{"compound": "tetragonal ZrO2:Ca,W (P42/nmc, 6.25% Ca and 6.25% W relative to all cations)", "system": "stress-free, Zr28Ca2W2O64 SQS supercell, one configuration", "method": "PBEsol", "remark": "not checked against measurements", "shortest lattice parameter of the pseudocubic cell [Å]": 5.083, "pseudocubic lattice parameter bpc, with apc ≤ bpc ≤ cpc [Å]": 5.094, "largest of the three pseudocubic cell lengths [Å]": 5.212}